Simulation summary

With rev-vdW-DF2, we obtain for the band of the Si-O stretch of O bonded to Hf and Si (mixed with the bend of OH bonded to Si; the higher in wavenumber of 2 such; one mode per cell) at the reacting site after the step Hf-O-H* + SiH(NMe2)3 → Hf-O-SiH(NMe2)2* + HNMe2 (earlier: HfCl4 binds at O-H and loses Cl as HCl, then H2O replaces the grafted group's Cl with OH, releasing HCl (three times)) on α-cristobalite SiO$_{2}$(101) surface with 4.9 single silanol groups per nm² (1.6 nm² per periodic cell) (remark: not checked against measurements; the product may have lower forms) an infrared intensity per cell for polarization perpendicular to the surface of 130 km/mol.